Computed values

trigonal AcPtPuO6 [P-31c, No. 163] | r2SCAN shifted to the HSE06 gap | ordinary-ray index of refraction at a wavelength of 589 nm: 2.36 | refractive index along the c axis at 589 nm: 2.16
monoclinic C13H14Cl2N4OZn [P2/c, No. 13] | r2SCAN+rVV10 shifted to the HSE06 gap | refractive index at 589 nm for light polarized along b: 1.72 | refractive index at 589 nm in a direction 52° from the a axis: 1.77 | n(589 nm) at 20° from c: 1.87
trigonal Fr2Sn(NH2)6 [P-3, No. 147] | r2SCAN shifted to the HSE06 gap | ordinary-ray index of refraction at a wavelength of 589 nm: 1.77 | refractive index along the c axis at 589 nm: 1.72
monoclinic Sr3Sn2As4 [P21/c, No. 14] | r2SCAN+rVV10 shifted to the HSE06 gap | refractive index at 589 nm in a direction 23° from the a axis: 3.75 | refractive index at 589 nm for light polarized along b: 3.85 | n(589 nm) at 44° from c: 4.22
rhombohedral CsInAl2Br8 [R-3, No. 148] | r2SCAN+rVV10 shifted to the HSE06 gap | ordinary-ray index of refraction at a wavelength of 589 nm: 1.88 | refractive index along the c axis at 589 nm: 1.87
triclinic C19H14Cl2O2 [P-1, No. 2] | r2SCAN+rVV10 shifted to the HSE06 gap | refractive index at 589 nm in a direction 20° from the a axis: 1.72 | n(589 nm) at 41° from c: 1.77 | 589 nm refractive index along an indicatrix axis inclined at 49° to b: 2.00
tetragonal ThOTe [P4/nmm, No. 129] | r2SCAN shifted to the HSE06 gap | ordinary-ray index of refraction at a wavelength of 589 nm: 3.51 | refractive index along the c axis at 589 nm: 2.85
orthorhombic ordered Hg0.25Cd0.75Se [Pmn21, No. 31] | r2SCAN+rVV10 shifted to the HSE06 gap | real part of the refractive index for E ∥ a at 589 nm: 2.73 | refractive index at 589 nm for light polarized along b: 2.72 | refractive index along the c axis at 589 nm: 2.75
monoclinic Li2NdTmSe4 [P2/m, No. 10] | r2SCAN shifted to the HSE06 gap | n (λ = 589 nm, E nearly ⊥ bc): 2.57 | refractive index at 589 nm for light polarized along b: 2.72 | n(589 nm) at 3° from c: 2.74
AuInO2 [P63/mmc] | r2SCAN shifted to the HSE06 gap | ordinary-ray index of refraction at a wavelength of 589 nm: 2.48 | refractive index along the c axis at 589 nm: 2.23
monoclinic C14H10O5 [C2/c, No. 15] | r2SCAN+rVV10 shifted to the HSE06 gap | refractive index at 589 nm in a direction 47° from the a axis: 1.63 | refractive index at 589 nm for light polarized along b: 1.89 | n(589 nm) at 33° from c: 2.02
orthorhombic CsCuPuSe3 [Cmcm, No. 63] | r2SCAN+rVV10 shifted to the HSE06 gap | real part of the refractive index for E ∥ a at 589 nm: 2.44 | refractive index at 589 nm for light polarized along b: 2.51 | refractive index along the c axis at 589 nm: 1.63